Crystal; Space group; Case; measured; Functional; Remark; Electron affinity χ [eV]
(110)-oriented Mg₂CdZnO₄ surface; P4mm, No. 99; 6.6 Å thick film; -; PBE; -; 3.2
(010)-oriented Na₂CuF₄ surface; P2₁/c, No. 14; 4.6 Å thick film; -; PBEsol; -; 4.3
ZnO; -; (10-10) film, about 11 Å thick; -; HSE06@PBE; -; 4.8
Si₂AsP; -; two-dimensional crystal; -; HSE03; doubtful; 3.7
γ-gallium monoselenide; -; two-dimensional crystal, 4L; GaSe (phase not stated): electron affinity = 3.35 eV; LDA; doubtful; 4.6
(112̄0)-oriented CdZn₃O₄ surface; P3m1, No. 156; 4.9 Å thick film; -; r2SCAN; -; 4.4
ScAlN2; P3m1; (11-20) surface, 8.3 Å film; -; LDA; -; 2.4
ScGe2SbS5; P3m1; sheet, 1 layer; -; r2SCAN; doubtful; 5.5
SnSi₃H; -; two-dimensional crystal, outermost H replaced by F; -; LDA; -; 6.4
magnesium telluride; -; (112̄0)-oriented film, approx. thickness 9 Å, Se instead of the outermost Te; -; HSE06; -; 3.1
(100)-oriented Hg₂MgS₂Se surface; I4̄m2, No. 119; 6.3 Å thick film; -; PBEsol; -; 4.4
(112̄0)-oriented BaAgAs surface; P6₃/mmc, No. 194; 9.1 Å thick film; -; WC; -; 2.6
BiSbSe₃; R3m, No. 160; two-dimensional crystal, layer count 1; -; PBE+D3(BJ); doubtful; 4.9
rhombohedral dibismuth tritelluride; -; two-dimensional crystal, 2L; Bi2Te3 (R-3m): electron affinity = 5.2 eV; rev-vdW-DF2; -; 4.7
low cristobalite (silicon(IV) oxide); -; (100) slab, 5.0 Å thick film; SiO2 (phase not stated): electron affinity = 0.9 eV; r2SCAN; -; 2.6
(101̄0)-oriented wurtzite copper monochloride surface; P6₃mc, No. 186; 13.2 Å thick film; -; PBE; doubtful: the cells may differ in a second way, such as a distortion that only some of them made, so their differences needn't come from the stated change; 4.3
rucklidgeite (PbBi₂Te₄); R3̄m, No. 166; two-dimensional crystal, layer count 1; -; r²SCAN+rVV10; -; 4.3
(112̄0)-oriented Li₄AuCuSb₂ surface; R3m, No. 160; 6.8 Å thick film; -; PBEsol; -; 3.6
K2Sb2HfS6; P-3; (10-10) surface, 5.9 Å film; -; PBE; -; 3.4
zinc-blende InSb; F-43m; (110) surface, 7.0 Å film; electron affinity = 4.59 eV (single crystal, (110) face, photoelectric threshold minus gap); PBE; -; 4.3
Li2HfF6; P-31m; (10-10) surface, 8.6 Å film; -; r2SCAN; -; 0.9
WMo₂S₆; Cm, No. 8; two-dimensional crystal, 4L; -; HSE06@PBE; doubtful; 3.8
(001)-oriented cadmium metastannate surface; C2/m, No. 12; 21.1 Å thick film; -; PBEsol; -; 6.1
(0001)-oriented beta-trisilicon tetranitride surface; -; 7.3 Å thick film; Si3N4 (amorphous): electron affinity = 2.1 eV; r²SCAN+D3(BJ); -; 3.5
La2FeO2S2; C2/m; (010) surface, 5.8 Å film; -; PBEsol; -; 2.1
AlBN₂; -; germanium substituting for boron in a sheet, 1 out of 8; -; LDA; -; 3.2
(110)-oriented thortveitite-type magnesium diarsenate surface; C2/m, No. 12; 10.2 Å thick film; -; HSE06@PBE; -; 3.6
(010)-oriented InGaAl₂N₄ surface; Cm, No. 8; 8.1 Å thick film; -; PBE; -; 4.0
(010)-oriented GeSi₂N₄ surface; P2₁/m, No. 11; 4.4 Å thick film; -; revPBE; -; 5.0
(010)-oriented Sc₂TiSiO₇ surface; Cm, No. 8; 13.1 Å thick film; -; PBE; -; 2.5
(010)-oriented MgZn₃O₄ surface; Amm2, No. 38; 11.9 Å thick film; -; PBE; -; 5.8
Bi₂AsSb₃Se₄Te₅; -; two-dimensional crystal; -; LDA; doubtful; 4.7